Computed values

compound; space group; system; functional; remark; result; lab value
HfCu4Al; F-43m; Ag substituting for Cu, 1 in 16; DFT (LDA); -; DOS within ~0.4 eV of E_F 0.460 states/eV per atom; -
Al2 Ti1; P63/mmc, hexagonal; neutral Al vacancy defect (site 2 of 2), supercell of 36 atoms; DFT-r2SCAN; -; "mean outward relaxation of the nearest neighbours around the defect -0.250 angstrom; maximum atomic displacement in the host lattice 0.424 angstrom"; -
Ga1 In1 Li2 Te4; I-4, tetragonal; -; evGW@r2SCAN; -; "calculated maximum gap around the Fermi energy 3.034 eV; calculated HOMO-LUMO gap 3.034 eV"; -
Pt1 Rh2 Sc3(110) surface; P4/mmm, tetragonal; 9.1-Å-thick slab; DFT-PBEsol; -; E_vac − E_F 3.98 eV; -
rock-salt SrO; Fm-3m, cubic; H at the O position, on 1 of 16 sublattice sites; DFT-r2SCAN; -; "calculated maximum gap around the Fermi energy 3.717 eV; calculated HOMO-LUMO gap 0.000 eV"; undoped SrO (Fm-3m): band gap 5.8 eV
Fe5 Mn1 Ni1 Pt1; Amm2, orthorhombic; -; PET-OMat-S (machine-learned potential); -; volume per atom 12.5 A^3/atom; -
Co1 Ga2 Mg1; -; (010) thin film, thickness t ≈ 7 Å (ordered-cell indices), In substitution at the outermost Ga sites; HSE12s; doubtful: this k-mesh is coarse for a metal; E_vac − E_F 4.25 eV; -
Mg2 Pt9 Ru1; P4/mmm, tetragonal; Pd at the Ru position, on 1 of 4 sublattice sites; PET-OMat-S (machine-learned potential); -; energy of substitution -0.60 eV; -
Ag1 La2 Ni1 Zn1(001) surface; P21/m, monoclinic; 20.7-Å-thick slab; DFT-r2SCAN; -; calculated band gap 0.00 eV; -
α-TeO2; -; P at the O position, dopant: P, 6.25%; DFT-r2SCAN; -; "total magnetic moment per cell 1 μ_B; largest single-site spin moment (m_max) 0.476 μ_B"; -
In2 Mg4 N1(110) surface; I41/amd, tetragonal; 4.6-Å-thick slab; HISS; -; E_vac − E_F 3.76 eV; -
Mg1 S3 Y2(110) surface; I4/mmm, tetragonal; 10.7-Å-thick slab; DFT-HSE06; doubtful: it includes the strain energy of another functional's geometry; E_surf 0.61 J m-2; -
O3 Sn1 Zr1; R-3, rhombohedral; -; DFT-HSE06; -; calculated band gap 2.92 eV; -
Co1 Ga2(100) surface; I4/mmm, tetragonal; 7.9-Å-thick slab; r2SCAN+rVV10; -; E_vac − E_F 4.66 eV; -
YNiZn3; P21/m; -; HISS; -; DOS within ~0.2 eV of E_F 0.474 states/eV per atom; -
Au4 Ga2 In1(10-11) surface; R-3m, rhombohedral; 3.6-Å-thick slab; DFT-PBEsol; -; E_vac − E_F 4.56 eV; -
B1 Pd4 Pt2; Fddd, orthorhombic; neutral B vacancy defect, relative to the pure elements, supercell of 28 atoms; r2SCAN+SOC; doubtful: it includes the strain energy of another functional's geometry; defect formation energy 1.37 eV; -
Ag3 Hf2 Pd1; P4mm, tetragonal; Pt at the Pd position, on 1 of 4 sublattice sites; GAM; -; DOS within ~0.4 eV of E_F 0.459 states/eV per atom; -
Ba2YOsO6; Fm-3m; (110) surface, 11.8 Å film; DFT-PBEsol; not the ground state; "DOS within ~0.2 eV of E_F 0.353 states/eV per atom; spin polarization near the Fermi level -27.86 %; largest single-site spin moment (m_max) 1.196 μ_B"; -
As1 Ca2 Cu2 P1(11-20) surface; P-6m2, hexagonal; 6.1-Å-thick slab; optB86b-vdW; -; conduction band minimum below the vacuum level 3.90 eV; -
Pd4 Si3 Y2 Zn1; P-4m2, tetragonal; neutral Si vacancy defect (5-fold site), supercell of 30 atoms; optPBE-vdW; -; DOS within ~0.4 eV of E_F 0.533 states/eV per atom; -
As1 Pd2 Te1; -; (11-20) thin film, ≈8 Å thick, Te → S substitution at the outermost Te sites; DFT (LDA); -; E_vac − E_F 5.28 eV; -
Ga1 In7 S2 Se6; P3m1, trigonal; neutral S vacancy defect (site 2 of 2), supercell of 48 atoms; rVV10; -; "calculated maximum gap around the Fermi energy 0.360 eV; calculated HOMO-LUMO gap 0.360 eV"; -
Hf2Ge; I4/mcm; Sb substituting for Ge, 1 in 8; SG4; -; energy of substitution 0.88 eV; -
Hf3 S1 Se7 Zr1; P3m1, trigonal; Te at the Se position (site 7 of 7), on 1 of 21 sublattice sites; PET-OMat-S+D3(BJ) (machine-learned potential); -; energy of substitution 0.84 eV; -
Cd1 Hg2 Mg1 Te4(11-20) surface; R3m, rhombohedral; 6.9-Å-thick slab; HSE12; -; conduction band minimum below the vacuum level 3.59 eV; -
C2 Cr1 N4 Ti5; P1, triclinic; neutral H interstitial defect, supercell of 24 atoms; DFT (LDA); -; "DOS within ~0.4 eV of E_F 0.487 states/eV per atom; total magnetic moment per cell 0.000 μ_B; largest single-site spin moment (m_max) 0.000 μ_B"; -
Fe1 Ir2 W1; P4/mmm, tetragonal; neutral Fe vacancy defect, supercell of 32 atoms; DFT-PBEsol; -; "DOS within ~0.4 eV of E_F 0.724 states/eV per atom; total magnetic moment per cell 0.054 μ_B; largest single-site spin moment (m_max) 0.064 μ_B"; -
Cd1 Ga1 Li1 Se4 Zn1; I-4, tetragonal; -; TASK; -; harmonic average of the effective mass of holes over crystal directions 0.578 m₀; -
AgSb2F12; P-1; sheet, 2 layers; rVV10; -; cleaving energy 0.26 J m-2; -
Hf1 Se3 Tl2(010) surface; P21/m, monoclinic; 5.9-Å-thick slab; DFT-HSE06; -; calculated band gap 2.25 eV; -
S6 Sn2 V1; R-3, rhombohedral; two-dimensional (2D) nanosheet, 2 ML; optB86b-vdW; -; DOS within ~0.2 eV of E_F 0.296 states/eV per atom; -